Relaxed structures from a DFT study of these cases:
- the etch step (*C)2(*CF)CF + F(g) → (*C)(*CF)CF2 + *C• (F• breaking the C-C back bond) on diamond(100)-(2×1), with one F on each dimer atom
- the etch step F(g) → F (on the site's own C), with the surface's C-C parted (the first reaction of F• near the C-C back bond of (*C)2(*CF)CF) on diamond(100)-(2×1), with one F on each dimer atom

They can include metastable forms and reference structures, such as a clean host or a free molecule. Learned potentials proposed many of the starting structures, and made any amorphous part.

A slab (C128F17H16, net moment 1 μB), relaxed in r2SCAN+rVV10 with the first 64 atoms held:
161
Lattice="10.0616 0 0 0 10.0616 0 0 0 22.5" pbc="T T F"
H 0 0.053 6
H 2.515 0.054 6
H 5.031 0.055 6
H 7.546 0.054 6
H 0 2.539 6.028
H 2.516 2.54 6.028
H 5.031 2.541 6.029
H 7.546 2.54 6.028
H 0 5.085 6
H 2.516 5.085 6
H 5.031 5.085 6.001
H 7.546 5.085 6
H 0 7.57 6.028
H 2.517 7.57 6.029
H 5.031 7.57 6.028
H 7.544 7.57 6.029
C 0 0.473 7.012
C 2.515 0.473 7.012
C 5.031 0.474 7.012
C 7.546 0.473 7.012
C 0 2.096 7.029
C 2.515 2.097 7.029
C 5.031 2.097 7.03
C 7.546 2.097 7.029
C 0 5.504 7.012
C 2.515 5.504 7.012
C 5.031 5.504 7.012
C 7.546 5.504 7.012
C 0 7.127 7.03
C 2.516 7.127 7.03
C 5.031 7.127 7.029
C 7.546 7.127 7.03
C 1.258 0.11 7.818
C 3.773 0.11 7.818
C 6.288 0.11 7.818
C 8.804 0.11 7.818
C 1.258 2.446 7.843
C 3.773 2.446 7.844
C 6.289 2.446 7.844
C 8.804 2.446 7.843
C 1.258 5.141 7.818
C 3.773 5.141 7.819
C 6.288 5.141 7.819
C 8.804 5.141 7.818
C 1.258 7.477 7.843
C 3.774 7.477 7.843
C 6.288 7.477 7.843
C 8.804 7.477 7.843
C 1.258 3.808 8.638
C 3.773 3.808 8.638
C 6.289 3.808 8.638
C 8.804 3.808 8.638
C 1.258 8.839 8.638
C 3.773 8.839 8.638
C 6.288 8.839 8.638
C 8.804 8.839 8.638
C 1.258 1.258 8.823
C 3.773 1.258 8.823
C 6.288 1.258 8.823
C 8.804 1.258 8.823
C 1.258 6.289 8.823
C 3.773 6.289 8.824
C 6.288 6.289 8.824
C 8.804 6.289 8.823
C 0 3.809 9.563
C 2.515 3.809 9.563
C 5.031 3.809 9.563
C 7.546 3.809 9.563
C 0 8.839 9.563
C 2.516 8.839 9.563
C 5.031 8.839 9.563
C 7.546 8.839 9.563
C 0 1.261 9.675
C 2.515 1.261 9.675
C 5.031 1.261 9.675
C 7.546 1.261 9.675
C 0 6.292 9.675
C 2.515 6.292 9.675
C 5.031 6.291 9.675
C 7.546 6.292 9.675
C 0 2.556 10.459
C 2.515 2.556 10.459
C 5.031 2.556 10.459
C 7.546 2.556 10.459
C 0 7.587 10.459
C 2.515 7.587 10.459
C 5.031 7.586 10.459
C 7.546 7.587 10.459
C 0 0.008 10.566
C 2.515 0.008 10.566
C 5.031 0.007 10.566
C 7.546 0.007 10.566
C 0 5.038 10.566
C 2.515 5.038 10.566
C 5.031 5.038 10.566
C 7.546 5.038 10.566
C 1.258 2.558 11.314
C 3.773 2.558 11.313
C 6.289 2.558 11.313
C 8.804 2.558 11.313
C 1.258 7.589 11.313
C 3.773 7.589 11.313
C 6.288 7.589 11.313
C 8.804 7.589 11.313
C 1.258 0.008 11.49
C 3.773 0.008 11.49
C 6.289 0.008 11.49
C 8.804 0.008 11.49
C 1.258 5.039 11.49
C 3.773 5.039 11.49
C 6.289 5.039 11.49
C 8.804 5.039 11.49
C 1.258 1.358 12.287
C 3.773 1.358 12.287
C 6.289 1.358 12.287
C 8.804 1.358 12.287
C 1.258 3.719 12.314
C 3.773 3.718 12.314
C 6.289 3.718 12.314
C 8.804 3.718 12.314
C 1.258 6.389 12.287
C 3.773 6.389 12.287
C 6.288 6.389 12.287
C 8.804 6.389 12.287
C 1.258 8.749 12.314
C 3.773 8.749 12.314
C 6.288 8.749 12.314
C 8.804 8.749 12.314
C 0 1.72 13.096
C 2.515 1.72 13.096
C 5.031 1.72 13.096
C 7.546 1.72 13.096
C 0 3.342 13.116
C 2.516 3.342 13.116
C 5.031 3.342 13.115
C 7.546 3.342 13.115
C 0 6.751 13.096
C 2.515 6.751 13.096
C 5.031 6.751 13.095
C 7.546 6.751 13.095
C 0 8.373 13.116
C 2.515 8.373 13.116
C 5.031 8.373 13.116
C 7.546 8.373 13.116
F 0 1.248 14.358
F 2.516 1.248 14.358
F 5.031 1.249 14.359
F 7.546 1.249 14.358
F -0.001 3.778 14.391
F 2.516 3.778 14.391
F 5.03 3.778 14.391
F 7.547 3.778 14.391
F -0.001 6.279 14.358
F 2.516 6.279 14.358
F 5.03 6.279 14.358
F 7.547 6.279 14.358
F 0 8.809 14.391
F 2.516 8.809 14.39
F 5.031 8.808 14.391
F 7.546 8.807 14.391
F 6.267 5.028 16.479

A slab (C128F17H16, net moment 1 μB), relaxed in r2SCAN+rVV10 with the first 64 atoms held:
161
Lattice="10.0616 0 0 0 10.0616 0 0 0 22.5" pbc="T T F"
H 0 0.053 6
H 2.515 0.054 6
H 5.031 0.055 6
H 7.546 0.054 6
H 0 2.539 6.028
H 2.516 2.54 6.028
H 5.031 2.541 6.029
H 7.546 2.54 6.028
H 0 5.085 6
H 2.516 5.085 6
H 5.031 5.085 6.001
H 7.546 5.085 6
H 0 7.57 6.028
H 2.517 7.57 6.029
H 5.031 7.57 6.028
H 7.544 7.57 6.029
C 0 0.473 7.012
C 2.515 0.473 7.012
C 5.031 0.474 7.012
C 7.546 0.473 7.012
C 0 2.096 7.029
C 2.515 2.097 7.029
C 5.031 2.097 7.03
C 7.546 2.097 7.029
C 0 5.504 7.012
C 2.515 5.504 7.012
C 5.031 5.504 7.012
C 7.546 5.504 7.012
C 0 7.127 7.03
C 2.516 7.127 7.03
C 5.031 7.127 7.029
C 7.546 7.127 7.03
C 1.258 0.11 7.818
C 3.773 0.11 7.818
C 6.288 0.11 7.818
C 8.804 0.11 7.818
C 1.258 2.446 7.843
C 3.773 2.446 7.844
C 6.289 2.446 7.844
C 8.804 2.446 7.843
C 1.258 5.141 7.818
C 3.773 5.141 7.819
C 6.288 5.141 7.819
C 8.804 5.141 7.818
C 1.258 7.477 7.843
C 3.774 7.477 7.843
C 6.288 7.477 7.843
C 8.804 7.477 7.843
C 1.258 3.808 8.638
C 3.773 3.808 8.638
C 6.289 3.808 8.638
C 8.804 3.808 8.638
C 1.258 8.839 8.638
C 3.773 8.839 8.638
C 6.288 8.839 8.638
C 8.804 8.839 8.638
C 1.258 1.258 8.823
C 3.773 1.258 8.823
C 6.288 1.258 8.823
C 8.804 1.258 8.823
C 1.258 6.289 8.823
C 3.773 6.289 8.824
C 6.288 6.289 8.824
C 8.804 6.289 8.823
C 0 3.809 9.563
C 2.515 3.809 9.563
C 5.031 3.808 9.563
C 7.546 3.809 9.563
C 0 8.839 9.563
C 2.516 8.839 9.563
C 5.031 8.839 9.563
C 7.546 8.839 9.563
C 0 1.261 9.675
C 2.515 1.261 9.675
C 5.031 1.261 9.675
C 7.546 1.261 9.675
C 0 6.292 9.675
C 2.515 6.292 9.675
C 5.031 6.291 9.675
C 7.546 6.292 9.675
C 0 2.556 10.459
C 2.515 2.556 10.459
C 5.031 2.556 10.459
C 7.546 2.556 10.459
C 0 7.587 10.459
C 2.516 7.586 10.459
C 5.031 7.586 10.459
C 7.546 7.587 10.458
C 0 0.007 10.566
C 2.516 0.008 10.566
C 5.031 0.007 10.566
C 7.546 0.007 10.566
C 0 5.038 10.566
C 2.515 5.038 10.566
C 5.031 5.038 10.566
C 7.546 5.038 10.566
C 1.258 2.558 11.313
C 3.773 2.558 11.314
C 6.289 2.558 11.314
C 8.804 2.558 11.313
C 1.258 7.589 11.313
C 3.773 7.589 11.314
C 6.288 7.589 11.313
C 8.804 7.589 11.313
C 1.258 0.008 11.49
C 3.773 0.008 11.49
C 6.289 0.008 11.49
C 8.804 0.008 11.49
C 1.258 5.039 11.49
C 3.773 5.039 11.491
C 6.289 5.039 11.49
C 8.804 5.039 11.49
C 1.258 1.358 12.287
C 3.773 1.358 12.287
C 6.289 1.358 12.287
C 8.804 1.358 12.287
C 1.258 3.718 12.314
C 3.773 3.718 12.314
C 6.289 3.718 12.314
C 8.804 3.718 12.314
C 1.258 6.389 12.287
C 3.773 6.389 12.287
C 6.288 6.389 12.286
C 8.804 6.389 12.286
C 1.258 8.749 12.314
C 3.773 8.749 12.314
C 6.288 8.749 12.314
C 8.804 8.749 12.314
C 0 1.72 13.096
C 2.515 1.72 13.096
C 5.031 1.721 13.097
C 7.546 1.719 13.096
C 0 3.342 13.116
C 2.515 3.342 13.116
C 5.031 3.343 13.116
C 7.546 3.341 13.117
C 7.546 6.75 13.092
C 0 6.752 13.096
C 2.515 6.751 13.097
C 5.031 6.752 13.096
C 0 8.373 13.116
C 2.515 8.373 13.116
C 5.031 8.373 13.116
C 7.546 8.373 13.116
F 0 1.247 14.358
F 2.515 1.248 14.358
F 5.031 1.249 14.359
F 7.547 1.246 14.357
F 0 3.778 14.391
F 2.515 3.778 14.391
F 5.032 3.78 14.391
F 7.546 3.775 14.392
F 0 6.279 14.357
F 2.516 6.279 14.358
F 5.033 6.28 14.358
F 7.549 6.266 14.353
F 2.515 8.809 14.391
F 5.032 8.809 14.39
F 7.546 8.806 14.391
F 10.06 8.808 14.391
F 7.054 7.167 16.56

A slab (C128F17H16, net moment 1 μB), relaxed in r2SCAN+rVV10 with the first 64 atoms held:
161
Lattice="10.0616 0 0 0 10.0616 0 0 0 22.5" pbc="T T F"
H 0 0.053 6
H 2.515 0.054 6
H 5.031 0.055 6
H 7.546 0.054 6
H 0 2.539 6.028
H 2.516 2.54 6.028
H 5.031 2.541 6.029
H 7.546 2.54 6.028
H 0 5.085 6
H 2.516 5.085 6
H 5.031 5.085 6.001
H 7.546 5.085 6
H 0 7.57 6.028
H 2.517 7.57 6.029
H 5.031 7.57 6.028
H 7.544 7.57 6.029
C 0 0.473 7.012
C 2.515 0.473 7.012
C 5.031 0.474 7.012
C 7.546 0.473 7.012
C 0 2.096 7.029
C 2.515 2.097 7.029
C 5.031 2.097 7.03
C 7.546 2.097 7.029
C 0 5.504 7.012
C 2.515 5.504 7.012
C 5.031 5.504 7.012
C 7.546 5.504 7.012
C 0 7.127 7.03
C 2.516 7.127 7.03
C 5.031 7.127 7.029
C 7.546 7.127 7.03
C 1.258 0.11 7.818
C 3.773 0.11 7.818
C 6.288 0.11 7.818
C 8.804 0.11 7.818
C 1.258 2.446 7.843
C 3.773 2.446 7.844
C 6.289 2.446 7.844
C 8.804 2.446 7.843
C 1.258 5.141 7.818
C 3.773 5.141 7.819
C 6.288 5.141 7.819
C 8.804 5.141 7.818
C 1.258 7.477 7.843
C 3.774 7.477 7.843
C 6.288 7.477 7.843
C 8.804 7.477 7.843
C 1.258 3.808 8.638
C 3.773 3.808 8.638
C 6.289 3.808 8.638
C 8.804 3.808 8.638
C 1.258 8.839 8.638
C 3.773 8.839 8.638
C 6.288 8.839 8.638
C 8.804 8.839 8.638
C 1.258 1.258 8.823
C 3.773 1.258 8.823
C 6.288 1.258 8.823
C 8.804 1.258 8.823
C 1.258 6.289 8.823
C 3.773 6.289 8.824
C 6.288 6.289 8.824
C 8.804 6.289 8.823
C 2.514 3.807 9.562
C 5.031 3.806 9.565
C 7.545 3.81 9.567
C 10.059 3.811 9.564
C 0.001 8.841 9.554
C 2.515 8.839 9.555
C 5.036 8.835 9.572
C 7.541 8.84 9.573
C 0.005 1.27 9.665
C 2.516 1.263 9.67
C 5.036 1.256 9.682
C 7.543 1.26 9.681
C 2.513 6.286 9.666
C 5.035 6.291 9.681
C 7.542 6.298 9.685
C 10.06 6.29 9.669
C 0 7.581 10.44
C 2.51 7.578 10.437
C 0.018 0.026 10.537
C 0 2.56 10.459
C 2.516 2.554 10.459
C 5.032 2.552 10.463
C 7.545 2.556 10.463
C 5.034 7.583 10.474
C 7.536 7.597 10.481
C 2.519 0.013 10.554
C 7.549 0.003 10.58
C 2.509 5.034 10.559
C 5.027 5.033 10.567
C 7.541 5.043 10.574
C 10.055 5.041 10.567
C 5.038 10.057 10.583
C 1.258 2.559 11.313
C 3.773 2.554 11.316
C 6.289 2.554 11.32
C 8.805 2.564 11.317
C 1.256 7.583 11.287
C 3.754 7.578 11.291
C 8.794 7.61 11.318
C 6.289 7.586 11.373
C 1.267 0.014 11.472
C 3.767 0.004 11.481
C 8.832 0.027 11.464
C 1.25 5.039 11.485
C 3.763 5.033 11.482
C 6.28 5.032 11.499
C 8.797 5.052 11.499
C 6.301 10.055 11.544
C 8.976 8.798 12.178
C 1.26 1.359 12.287
C 3.773 1.352 12.294
C 6.29 1.353 12.299
C 8.812 1.36 12.286
C 1.257 3.72 12.312
C 3.77 3.716 12.313
C 6.288 3.713 12.325
C 8.802 3.725 12.327
C 1.243 6.39 12.271
C 3.745 6.38 12.267
C 6.265 6.371 12.312
C 8.791 6.428 12.295
C 1.277 8.746 12.271
C 3.73 8.734 12.27
C 6.233 8.71 12.427
C 0.002 1.727 13.1
C 2.515 1.719 13.098
C 5.031 1.727 13.107
C 7.549 1.711 13.092
C 2.514 3.342 13.116
C 5.028 3.342 13.116
C 7.547 3.317 13.132
C 0.002 3.351 13.116
C 2.49 6.749 13.074
C 4.965 6.728 13.106
C 10.058 6.783 13.086
C 0.041 8.397 13.075
C 2.496 8.365 13.082
C 4.914 8.39 13.1
C 7.537 6.654 13.156
C 7.163 8.144 13.66
F 7.985 9.076 14.142
F 7.611 5.871 14.249
F 4.903 6.185 14.334
F 2.472 6.283 14.338
F 0.115 8.855 14.34
F 4.776 9 14.298
F 2.512 1.248 14.36
F 5.035 1.305 14.384
F 7.534 1.269 14.364
F 10.056 1.268 14.366
F 7.543 3.633 14.438
F 0.006 3.805 14.386
F 2.517 3.779 14.39
F 5.03 3.768 14.393
F 10.054 6.344 14.361
F 2.473 8.804 14.352
F 6.526 7.815 14.805

A slab (C128F17H16, net moment 1 μB), relaxed in r2SCAN+rVV10 with the first 64 atoms held:
161
Lattice="10.0616 0 0 0 10.0616 0 0 0 22.5" pbc="T T F"
H 0 0.053 6
H 2.515 0.054 6
H 5.031 0.055 6
H 7.546 0.054 6
H 0 2.539 6.028
H 2.516 2.54 6.028
H 5.031 2.541 6.029
H 7.546 2.54 6.028
H 0 5.085 6
H 2.516 5.085 6
H 5.031 5.085 6.001
H 7.546 5.085 6
H 0 7.57 6.028
H 2.517 7.57 6.029
H 5.031 7.57 6.028
H 7.544 7.57 6.029
C 0 0.473 7.012
C 2.515 0.473 7.012
C 5.031 0.474 7.012
C 7.546 0.473 7.012
C 0 2.096 7.029
C 2.515 2.097 7.029
C 5.031 2.097 7.03
C 7.546 2.097 7.029
C 0 5.504 7.012
C 2.515 5.504 7.012
C 5.031 5.504 7.012
C 7.546 5.504 7.012
C 0 7.127 7.03
C 2.516 7.127 7.03
C 5.031 7.127 7.029
C 7.546 7.127 7.03
C 1.258 0.11 7.818
C 3.773 0.11 7.818
C 6.288 0.11 7.818
C 8.804 0.11 7.818
C 1.258 2.446 7.843
C 3.773 2.446 7.844
C 6.289 2.446 7.844
C 8.804 2.446 7.843
C 1.258 5.141 7.818
C 3.773 5.141 7.819
C 6.288 5.141 7.819
C 8.804 5.141 7.818
C 1.258 7.477 7.843
C 3.774 7.477 7.843
C 6.288 7.477 7.843
C 8.804 7.477 7.843
C 1.258 3.808 8.638
C 3.773 3.808 8.638
C 6.289 3.808 8.638
C 8.804 3.808 8.638
C 1.258 8.839 8.638
C 3.773 8.839 8.638
C 6.288 8.839 8.638
C 8.804 8.839 8.638
C 1.258 1.258 8.823
C 3.773 1.258 8.823
C 6.288 1.258 8.823
C 8.804 1.258 8.823
C 1.258 6.289 8.823
C 3.773 6.289 8.824
C 6.288 6.289 8.824
C 8.804 6.289 8.823
C 0 3.809 9.563
C 2.515 3.808 9.563
C 5.031 3.809 9.563
C 7.546 3.809 9.563
C 0 8.839 9.563
C 2.516 8.839 9.563
C 5.031 8.839 9.563
C 7.546 8.839 9.563
C 0 1.261 9.675
C 2.516 1.261 9.675
C 5.031 1.261 9.675
C 7.546 1.261 9.675
C 0 6.292 9.675
C 2.515 6.292 9.675
C 5.031 6.291 9.675
C 7.546 6.292 9.675
C 0 2.556 10.459
C 2.515 2.556 10.459
C 5.031 2.556 10.459
C 7.546 2.556 10.459
C 0 7.587 10.459
C 2.515 7.586 10.459
C 5.031 7.586 10.459
C 7.546 7.587 10.459
C 0 0.008 10.566
C 2.515 0.008 10.566
C 5.031 0.007 10.566
C 7.546 0.008 10.566
C 0 5.038 10.566
C 2.515 5.038 10.566
C 5.031 5.038 10.566
C 7.546 5.038 10.566
C 1.258 2.558 11.313
C 3.773 2.558 11.313
C 6.289 2.558 11.313
C 8.804 2.558 11.313
C 1.258 7.589 11.313
C 3.773 7.589 11.313
C 6.289 7.589 11.314
C 8.804 7.589 11.313
C 1.258 0.008 11.49
C 3.773 0.008 11.49
C 6.289 0.008 11.49
C 8.804 0.008 11.49
C 1.258 5.039 11.49
C 3.773 5.039 11.49
C 6.289 5.039 11.49
C 8.804 5.039 11.49
C 1.258 1.358 12.287
C 3.773 1.358 12.287
C 6.289 1.358 12.287
C 8.804 1.358 12.287
C 1.258 3.718 12.314
C 3.773 3.718 12.314
C 6.288 3.718 12.314
C 8.804 3.718 12.314
C 1.258 6.389 12.287
C 3.773 6.389 12.287
C 6.289 6.389 12.287
C 8.804 6.389 12.287
C 1.258 8.749 12.314
C 3.773 8.749 12.314
C 6.288 8.749 12.314
C 8.804 8.749 12.314
C 0 1.72 13.096
C 2.515 1.72 13.096
C 5.031 1.721 13.096
C 7.546 1.72 13.096
C 0 3.342 13.116
C 2.515 3.342 13.116
C 5.031 3.343 13.116
C 7.546 3.342 13.116
C 0 6.751 13.096
C 2.515 6.751 13.096
C 5.031 6.751 13.096
C 7.546 6.751 13.096
C 0 8.373 13.116
C 2.515 8.373 13.116
C 5.031 8.373 13.116
C 7.547 8.373 13.116
F 0.001 1.249 14.358
F 2.515 1.248 14.358
F 5.031 1.249 14.359
F 7.547 1.248 14.359
F 0 3.778 14.391
F 2.515 3.778 14.39
F 5.03 3.78 14.39
F 7.546 3.777 14.391
F 0 6.279 14.358
F 2.515 6.279 14.358
F 5.031 6.279 14.358
F 7.546 6.28 14.359
F 0.001 8.809 14.39
F 2.516 8.809 14.39
F 5.03 8.809 14.391
F 7.547 8.809 14.391
F 6.301 0.021 16.545

A slab (C128F16H16), relaxed in r2SCAN+rVV10 with the first 64 atoms held:
160
Lattice="10.0616 0 0 0 10.0616 0 0 0 25" pbc="T T F"
H 0 0.053 6.001
H 2.515 0.054 6
H 5.031 0.055 6
H 7.546 0.054 6
H 0 2.539 6.028
H 2.516 2.54 6.028
H 5.031 2.541 6.029
H 7.546 2.54 6.028
H 0 5.085 6
H 2.516 5.085 6
H 5.031 5.085 6.001
H 7.546 5.085 6
H 0 7.57 6.028
H 2.517 7.57 6.029
H 5.031 7.57 6.028
H 7.544 7.57 6.029
C 0 0.473 7.012
C 2.515 0.473 7.011
C 5.031 0.474 7.012
C 7.546 0.473 7.011
C 0 2.096 7.029
C 2.515 2.097 7.029
C 5.031 2.097 7.03
C 7.546 2.097 7.029
C 0 5.504 7.012
C 2.515 5.504 7.012
C 5.031 5.504 7.012
C 7.546 5.504 7.012
C 0 7.127 7.03
C 2.516 7.127 7.03
C 5.031 7.127 7.029
C 7.546 7.127 7.03
C 1.258 0.11 7.818
C 3.773 0.11 7.818
C 6.288 0.11 7.818
C 8.804 0.11 7.818
C 1.258 2.446 7.843
C 3.773 2.446 7.844
C 6.289 2.446 7.844
C 8.804 2.446 7.843
C 1.258 5.141 7.818
C 3.773 5.141 7.819
C 6.288 5.141 7.819
C 8.804 5.141 7.818
C 1.258 7.477 7.843
C 3.774 7.477 7.843
C 6.288 7.477 7.843
C 8.804 7.477 7.843
C 1.258 3.808 8.638
C 3.773 3.808 8.638
C 6.289 3.808 8.638
C 8.804 3.808 8.638
C 1.258 8.839 8.638
C 3.773 8.839 8.638
C 6.288 8.839 8.638
C 8.804 8.839 8.638
C 1.258 1.258 8.823
C 3.773 1.258 8.823
C 6.288 1.258 8.823
C 8.804 1.258 8.823
C 1.258 6.289 8.823
C 3.773 6.289 8.824
C 6.288 6.289 8.824
C 8.804 6.289 8.823
C 0 3.809 9.563
C 2.515 3.808 9.563
C 5.031 3.808 9.563
C 7.546 3.809 9.563
C 0 8.839 9.563
C 2.516 8.839 9.563
C 5.031 8.839 9.563
C 7.546 8.839 9.563
C 0 1.261 9.675
C 2.516 1.261 9.675
C 5.031 1.261 9.675
C 7.546 1.261 9.675
C 0 6.292 9.675
C 2.515 6.292 9.675
C 5.031 6.291 9.675
C 7.546 6.292 9.675
C 0 2.556 10.459
C 2.515 2.556 10.459
C 5.031 2.556 10.459
C 7.546 2.556 10.459
C 0 7.587 10.459
C 2.516 7.586 10.459
C 5.031 7.586 10.459
C 7.546 7.586 10.459
C 0 0.008 10.566
C 2.516 0.007 10.566
C 5.031 0.007 10.566
C 7.546 0.007 10.566
C 0 5.038 10.566
C 2.515 5.038 10.566
C 5.031 5.038 10.566
C 7.546 5.038 10.566
C 1.258 2.558 11.313
C 3.773 2.558 11.314
C 6.289 2.558 11.313
C 8.804 2.558 11.313
C 1.258 7.589 11.313
C 3.773 7.589 11.313
C 6.289 7.589 11.314
C 8.804 7.589 11.313
C 1.258 0.008 11.49
C 3.773 0.008 11.49
C 6.289 0.008 11.49
C 8.804 0.008 11.49
C 1.258 5.039 11.49
C 3.773 5.039 11.49
C 6.288 5.039 11.49
C 8.804 5.039 11.49
C 1.258 1.358 12.287
C 3.773 1.358 12.287
C 6.289 1.358 12.287
C 8.804 1.358 12.287
C 1.258 3.718 12.314
C 3.773 3.718 12.314
C 6.289 3.718 12.314
C 8.804 3.718 12.314
C 1.258 6.389 12.287
C 3.773 6.389 12.287
C 6.289 6.389 12.287
C 8.804 6.389 12.287
C 1.258 8.749 12.314
C 3.773 8.749 12.314
C 6.289 8.749 12.314
C 8.804 8.749 12.314
C 0 1.72 13.096
C 2.515 1.72 13.096
C 5.031 1.72 13.096
C 7.546 1.72 13.096
C 0 3.342 13.116
C 2.515 3.342 13.116
C 5.031 3.342 13.116
C 7.546 3.342 13.116
C 0 6.751 13.096
C 2.516 6.751 13.096
C 5.031 6.751 13.096
C 7.546 6.751 13.096
C 0 8.373 13.116
C 2.516 8.373 13.116
C 5.031 8.373 13.116
C 7.546 8.373 13.116
F 0 1.248 14.358
F 2.515 1.248 14.358
F 5.031 1.248 14.358
F 7.547 1.248 14.358
F -0.001 3.778 14.391
F 2.515 3.778 14.39
F 5.031 3.778 14.391
F 7.546 3.778 14.391
F 0 6.279 14.358
F 2.516 6.279 14.358
F 5.032 6.279 14.358
F 7.547 6.279 14.358
F -0.001 8.809 14.39
F 2.515 8.809 14.391
F 5.03 8.808 14.391
F 7.546 8.809 14.391

A slab (C128F17H16, net moment 1 μB), relaxed in r2SCAN+rVV10 with the first 64 atoms held:
161
Lattice="10.0616 0 0 0 10.0616 0 0 0 25" pbc="T T F"
H 0 0.053 6.001
H 2.515 0.054 6
H 5.031 0.055 6
H 7.546 0.054 6
H 0 2.539 6.028
H 2.516 2.54 6.028
H 5.031 2.541 6.029
H 7.546 2.54 6.028
H 0 5.085 6
H 2.516 5.085 6
H 5.031 5.085 6.001
H 7.546 5.085 6
H 0 7.57 6.028
H 2.517 7.57 6.029
H 5.031 7.57 6.028
H 7.544 7.57 6.029
C 0 0.473 7.012
C 2.515 0.473 7.011
C 5.031 0.474 7.012
C 7.546 0.473 7.011
C 0 2.096 7.029
C 2.515 2.097 7.029
C 5.031 2.097 7.03
C 7.546 2.097 7.029
C 0 5.504 7.012
C 2.515 5.504 7.012
C 5.031 5.504 7.012
C 7.546 5.504 7.012
C 0 7.127 7.03
C 2.516 7.127 7.03
C 5.031 7.127 7.029
C 7.546 7.127 7.03
C 1.258 0.11 7.818
C 3.773 0.11 7.818
C 6.288 0.11 7.818
C 8.804 0.11 7.818
C 1.258 2.446 7.843
C 3.773 2.446 7.844
C 6.289 2.446 7.844
C 8.804 2.446 7.843
C 1.258 5.141 7.818
C 3.773 5.141 7.819
C 6.288 5.141 7.819
C 8.804 5.141 7.818
C 1.258 7.477 7.843
C 3.774 7.477 7.843
C 6.288 7.477 7.843
C 8.804 7.477 7.843
C 1.258 3.808 8.638
C 3.773 3.808 8.638
C 6.289 3.808 8.638
C 8.804 3.808 8.638
C 1.258 8.839 8.638
C 3.773 8.839 8.638
C 6.288 8.839 8.638
C 8.804 8.839 8.638
C 1.258 1.258 8.823
C 3.773 1.258 8.823
C 6.288 1.258 8.823
C 8.804 1.258 8.823
C 1.258 6.289 8.823
C 3.773 6.289 8.824
C 6.288 6.289 8.824
C 8.804 6.289 8.823
C 0 3.809 9.563
C 2.515 3.809 9.563
C 5.031 3.809 9.563
C 7.546 3.809 9.563
C 0 8.839 9.563
C 2.516 8.839 9.563
C 5.031 8.839 9.563
C 7.546 8.839 9.563
C 0 1.261 9.675
C 2.515 1.261 9.675
C 5.031 1.261 9.675
C 7.546 1.261 9.675
C 0 6.292 9.675
C 2.515 6.292 9.675
C 5.031 6.291 9.675
C 7.546 6.292 9.675
C 0 2.556 10.459
C 2.515 2.556 10.459
C 5.031 2.556 10.459
C 7.546 2.556 10.459
C 0 7.587 10.459
C 2.515 7.587 10.459
C 5.031 7.586 10.459
C 7.546 7.587 10.459
C 0 0.008 10.566
C 2.515 0.008 10.566
C 5.031 0.007 10.566
C 7.546 0.007 10.566
C 0 5.038 10.566
C 2.515 5.038 10.566
C 5.031 5.038 10.566
C 7.546 5.038 10.566
C 1.258 2.558 11.314
C 3.773 2.558 11.313
C 6.289 2.558 11.313
C 8.804 2.558 11.313
C 1.258 7.589 11.314
C 3.773 7.589 11.313
C 6.288 7.589 11.313
C 8.804 7.589 11.313
C 1.258 0.008 11.49
C 3.773 0.008 11.49
C 6.289 0.008 11.49
C 8.804 0.008 11.49
C 1.258 5.039 11.49
C 3.773 5.039 11.49
C 6.289 5.039 11.49
C 8.804 5.039 11.49
C 1.258 1.358 12.287
C 3.773 1.358 12.287
C 6.289 1.358 12.287
C 8.804 1.358 12.287
C 1.258 3.718 12.314
C 3.773 3.718 12.314
C 6.289 3.718 12.314
C 8.804 3.718 12.314
C 1.258 6.389 12.287
C 3.773 6.389 12.287
C 6.289 6.389 12.287
C 8.804 6.389 12.287
C 1.258 8.749 12.314
C 3.773 8.749 12.314
C 6.288 8.749 12.314
C 8.804 8.749 12.314
C 0 1.72 13.096
C 2.515 1.72 13.096
C 5.031 1.72 13.096
C 7.546 1.72 13.096
C 0 3.342 13.116
C 2.516 3.342 13.116
C 5.031 3.342 13.115
C 7.546 3.342 13.115
C 0 6.751 13.096
C 2.515 6.751 13.096
C 5.031 6.751 13.095
C 7.546 6.751 13.095
C 0 8.373 13.116
C 2.515 8.373 13.116
C 5.031 8.373 13.116
C 7.546 8.373 13.116
F 0 1.248 14.358
F 2.516 1.248 14.358
F 5.031 1.249 14.359
F 7.546 1.249 14.358
F -0.001 3.778 14.391
F 2.516 3.778 14.391
F 5.03 3.778 14.391
F 7.547 3.778 14.391
F -0.001 6.279 14.358
F 2.516 6.279 14.358
F 5.03 6.279 14.358
F 7.547 6.279 14.358
F 0 8.809 14.391
F 2.515 8.809 14.391
F 5.031 8.808 14.391
F 7.546 8.807 14.391
F 6.267 5.028 16.478
